Calculated properties

## AgPd4Sr [F-43m, #216]
r2SCAN meta-GGA results
lattice constant a: 7.620 Å
density: 9.327 g/cm³
mean distance to the nearest neighbour: 2.842 Å

## rock-salt CaO [Fm-3m], +0.8% biaxial strain in the (111) plane
DFT (PBEsol) results
lowest optical phonon at the zone centre (negative if imaginary): 264.0 cm⁻¹
mean electronic relative permittivity: 3.850
long-wavelength refractive index (mean over directions): 1.962
birefringence (extraordinary less ordinary index): -0.006
observed: unstrained CaO (Fm-3m): electronic permittivity = 3.28 (square of refractive index, labelled sodium D line); unstrained CaO (NaCl type, Fm-3m): refractive index = 1.84 (average over various wavelengths)

## HgBa2S2Br2 [C2/m, #12]
DFT (PBEsol) results
calculated band gap: 2.87 eV

## CaZn2PI3 [Pm]
DFT (PBEsol) results
mean electron effective mass: 0.63 m_e

## Zn2Cd2SSe3 [P3m1, #156]
DFT (PBEsol) results
elastic constant C13: 40.82 GPa
elastic constant C33: 110.2 GPa
elastic constant C44: 16.33 GPa
Poisson's ratio (Hill average): 0.348
longitudinal speed of sound in a polycrystal: 4.035 km/s
transverse speed of sound in a polycrystal: 1.947 km/s

## pyrophyllite dehydroxylate (Al2Si4O11)
HSE06+D3(BJ) results
calculated smallest direct gap: 6.182 eV

## In2SnS5 [P1]
HSE06 hybrid DFT results
volume: 30.7 Å³/atom

## AgRh2Zr [P4/mmm, #123]
TM results
calculated band gap: 0.00 eV